{"compound": "Ta2Zr3C5", "space_group": "R-3m, No. 166", "system": "Ga(i) center", "method": "r²SCAN", "remark": "with one C atom pushed out of its site", "change in cell volume induced by one extra gallium atom [Å3]": 20.9}